Relaxed structures from a DFT study of V on Ag's site at the 1/2⟨110⟩ edge dislocation in Ag (Fm-3m)

They can include metastable forms and reference structures, such as a clean host or a free molecule. Learned potentials proposed many of the starting structures, and made any amorphous part.

The defect in the perfect supercell (Ag287V, net moment 3 μB), relaxed in PBEsol with the first 48 atoms held:
288
Lattice="22.9323 0 0 11.4661 21.0646 0 0 0 9.93" pbc="T T T"
Ag 5.733 7.022 0
Ag 8.6 7.022 0
Ag 11.466 7.022 0
Ag 14.333 7.022 0
Ag 10.033 2.341 0.828
Ag 18.633 9.362 0.828
Ag 21.499 9.362 0.828
Ag 24.366 9.362 0.828
Ag 21.499 16.384 0.828
Ag 8.6 4.681 1.655
Ag 11.466 4.681 1.655
Ag 20.066 11.703 1.655
Ag 22.932 11.703 1.655
Ag 10.033 0 2.483
Ag 7.166 7.022 2.483
Ag 10.033 7.022 2.483
Ag 12.899 7.022 2.483
Ag 21.499 14.043 2.483
Ag 17.199 9.362 3.31
Ag 20.066 9.362 3.31
Ag 22.932 9.362 3.31
Ag 25.799 9.362 3.31
Ag 10.033 4.681 4.138
Ag 21.499 11.703 4.138
Ag 5.733 7.022 4.965
Ag 8.6 7.022 4.965
Ag 11.466 7.022 4.965
Ag 14.333 7.022 4.965
Ag 10.033 2.341 5.793
Ag 18.633 9.362 5.793
Ag 21.499 9.362 5.793
Ag 24.366 9.362 5.793
Ag 21.499 16.384 5.793
Ag 8.6 4.681 6.62
Ag 11.466 4.681 6.62
Ag 20.066 11.703 6.62
Ag 22.932 11.703 6.62
Ag 10.033 0 7.448
Ag 7.166 7.022 7.448
Ag 10.033 7.022 7.448
Ag 12.899 7.022 7.448
Ag 21.499 14.043 7.448
Ag 17.199 9.362 8.275
Ag 20.066 9.362 8.275
Ag 22.932 9.362 8.275
Ag 25.799 9.362 8.275
Ag 10.033 4.681 9.103
Ag 21.499 11.703 9.103
Ag 2.864 -0.002 0.001
Ag 5.732 0 -0.001
Ag 8.599 0 0
Ag 11.467 0 0
Ag 14.335 -0.001 0
Ag 17.2 7.02 0
Ag 20.066 7.021 0.001
Ag 22.932 7.02 0.001
Ag 25.798 7.02 0
Ag 8.602 14.049 -0.001
Ag 17.2 14.044 0.001
Ag 20.066 14.044 0
Ag 22.933 14.043 0
Ag 25.799 14.043 0.001
Ag 11.459 21.053 -0.001
Ag 28.668 21.062 0.003
Ag 31.54 21.052 0
Ag 1.434 2.341 0.83
Ag 4.299 2.34 0.827
Ag 7.166 2.34 0.828
Ag 12.9 2.34 0.828
Ag 15.766 2.34 0.828
Ag 18.631 2.34 0.83
Ag 21.499 2.337 0.828
Ag 7.166 9.364 0.827
Ag 10.033 9.364 0.828
Ag 12.899 9.364 0.827
Ag 15.767 9.361 0.827
Ag 27.231 9.361 0.827
Ag 10.034 16.397 0.816
Ag 12.9 16.385 0.825
Ag 15.765 16.385 0.826
Ag 18.633 16.384 0.827
Ag 24.367 16.384 0.828
Ag 27.235 16.384 0.827
Ag 30.099 16.384 0.826
Ag 11.459 18.724 1.643
Ag 31.543 18.723 1.643
Ag 2.868 4.683 1.656
Ag 5.733 4.68 1.655
Ag 14.332 4.68 1.656
Ag 17.197 4.683 1.657
Ag 20.066 4.678 1.656
Ag 22.932 4.679 1.657
Ag 8.6 11.706 1.654
Ag 11.466 11.705 1.655
Ag 14.334 11.703 1.654
Ag 17.199 11.704 1.655
Ag 25.799 11.704 1.655
Ag 28.665 11.703 1.655
Ag 14.33 18.724 1.65
Ag 17.198 18.725 1.657
Ag 20.065 18.725 1.655
Ag 22.933 18.724 1.655
Ag 25.801 18.724 1.657
Ag 28.668 18.723 1.651
Ag 4.299 0 2.482
Ag 7.165 0 2.482
Ag 12.9 0 2.483
Ag 15.767 -0.001 2.483
Ag 21.499 -0.001 2.486
Ag 4.301 7.023 2.483
Ag 15.765 7.022 2.484
Ag 18.633 7.021 2.483
Ag 21.499 7.022 2.482
Ag 24.365 7.021 2.483
Ag 10.033 14.044 2.483
Ag 12.899 14.045 2.481
Ag 15.765 14.045 2.482
Ag 18.633 14.044 2.482
Ag 24.366 14.044 2.482
Ag 27.233 14.044 2.482
Ag 30.099 14.044 2.482
Ag 12.897 21.062 2.484
Ag 30.102 21.061 2.484
Ag 2.866 2.34 3.31
Ag 5.732 2.341 3.311
Ag 8.599 2.341 3.31
Ag 11.466 2.341 3.31
Ag 14.333 2.34 3.312
Ag 17.2 2.339 3.311
Ag 20.065 2.339 3.312
Ag 22.931 2.338 3.312
Ag 5.733 9.363 3.31
Ag 8.6 9.363 3.309
Ag 11.466 9.363 3.309
Ag 14.332 9.364 3.31
Ag 11.465 16.386 3.305
Ag 14.331 16.386 3.309
Ag 17.198 16.384 3.309
Ag 20.066 16.384 3.311
Ag 22.933 16.384 3.311
Ag 25.8 16.384 3.31
Ag 28.667 16.385 3.31
Ag 31.534 16.386 3.306
Ag 4.299 4.68 4.138
Ag 7.166 4.681 4.138
Ag 12.9 4.681 4.138
Ag 15.767 4.68 4.139
Ag 18.633 4.68 4.138
Ag 21.499 4.683 4.137
Ag 24.364 4.68 4.138
Ag 7.167 11.704 4.138
Ag 10.033 11.701 4.138
Ag 12.9 11.704 4.137
Ag 15.766 11.704 4.137
Ag 18.632 11.702 4.137
Ag 24.366 11.702 4.137
Ag 27.233 11.704 4.137
Ag 12.9 18.724 4.138
Ag 15.763 18.725 4.137
Ag 18.632 18.724 4.138
Ag 21.499 18.724 4.138
Ag 24.366 18.724 4.138
Ag 27.235 18.724 4.138
Ag 30.098 18.724 4.137
Ag 32.965 18.724 4.138
Ag 2.865 -0.001 4.965
Ag 5.732 0 4.965
Ag 8.599 0 4.965
Ag 11.466 0 4.965
Ag 14.334 0 4.966
Ag 17.201 -0.002 4.966
Ag 17.2 7.021 4.965
Ag 20.066 7.021 4.966
Ag 22.933 7.021 4.966
Ag 25.799 7.021 4.965
Ag 8.601 14.046 4.963
Ag 11.467 14.045 4.963
Ag 14.332 14.046 4.965
Ag 17.199 14.044 4.964
Ag 20.066 14.043 4.965
Ag 22.933 14.043 4.965
Ag 25.799 14.043 4.965
Ag 28.666 14.044 4.966
Ag 11.464 21.062 4.969
Ag 31.533 21.062 4.97
Ag 1.433 2.34 5.794
Ag 4.299 2.34 5.793
Ag 7.166 2.34 5.793
Ag 12.899 2.34 5.793
Ag 15.767 2.339 5.794
Ag 18.633 2.339 5.795
Ag 21.499 2.34 5.793
Ag 7.167 9.363 5.793
Ag 10.033 9.362 5.793
Ag 12.899 9.363 5.792
Ag 15.767 9.362 5.791
Ag 27.231 9.361 5.792
Ag 10.033 16.385 5.79
Ag 12.897 16.387 5.791
Ag 15.765 16.385 5.792
Ag 18.632 16.384 5.793
Ag 24.367 16.384 5.793
Ag 27.233 16.384 5.793
Ag 30.101 16.386 5.792
Ag 2.867 4.681 6.621
Ag 5.733 4.681 6.62
Ag 14.333 4.681 6.62
Ag 17.198 4.681 6.622
Ag 20.066 4.679 6.621
Ag 22.932 4.678 6.621
Ag 8.6 11.705 6.619
Ag 11.466 11.706 6.619
Ag 14.335 11.701 6.619
Ag 17.2 11.704 6.62
Ag 25.799 11.704 6.62
Ag 28.664 11.701 6.619
Ag 11.456 18.726 6.632
Ag 14.33 18.726 6.625
Ag 17.197 18.725 6.618
Ag 20.065 18.725 6.62
Ag 22.933 18.724 6.62
Ag 25.8 18.724 6.619
Ag 28.668 18.724 6.625
Ag 31.539 18.725 6.632
Ag 1.432 0 7.449
Ag 4.297 0 7.448
Ag 7.165 0 7.447
Ag 12.899 0 7.448
Ag 15.767 -0.001 7.449
Ag 4.301 7.023 7.448
Ag 15.765 7.023 7.448
Ag 18.633 7.02 7.448
Ag 21.499 7.02 7.448
Ag 24.366 7.02 7.448
Ag 10.033 14.047 7.447
Ag 12.901 14.044 7.445
Ag 15.766 14.045 7.447
Ag 18.632 14.044 7.447
Ag 24.366 14.044 7.448
Ag 27.233 14.045 7.448
Ag 30.098 14.043 7.446
Ag 18.632 -0.001 7.45
Ag 32.965 21.051 7.46
Ag 2.866 2.34 8.277
Ag 5.733 2.341 8.275
Ag 8.599 2.341 8.275
Ag 11.466 2.341 8.276
Ag 14.332 2.34 8.275
Ag 17.2 2.34 8.277
Ag 20.067 2.337 8.276
Ag 22.93 2.336 8.276
Ag 5.734 9.364 8.276
Ag 8.6 9.364 8.274
Ag 11.466 9.364 8.275
Ag 14.332 9.364 8.275
Ag 11.458 16.397 8.276
Ag 14.33 16.386 8.273
Ag 17.197 16.385 8.275
Ag 20.065 16.384 8.275
Ag 22.933 16.384 8.275
Ag 25.8 16.384 8.277
Ag 28.668 16.386 8.274
Ag 31.539 16.396 8.276
Ag 4.3 4.682 9.102
Ag 7.167 4.681 9.102
Ag 12.899 4.681 9.103
Ag 15.765 4.681 9.104
Ag 18.633 4.678 9.104
Ag 21.499 4.68 9.104
Ag 24.364 4.678 9.103
Ag 7.168 11.706 9.103
Ag 10.033 11.704 9.102
Ag 12.899 11.706 9.102
Ag 15.767 11.703 9.102
Ag 18.633 11.703 9.102
Ag 24.365 11.702 9.103
Ag 27.232 11.702 9.103
Ag 12.883 18.725 9.102
Ag 15.769 18.725 9.103
Ag 18.634 18.725 9.102
Ag 21.499 18.724 9.103
Ag 24.364 18.724 9.104
Ag 27.23 18.724 9.103
Ag 30.114 18.724 9.103
V 32.965 18.724 9.103
Ag 11.465 14.047 9.929
Ag 14.333 14.044 9.928
Ag 28.666 14.044 9.929
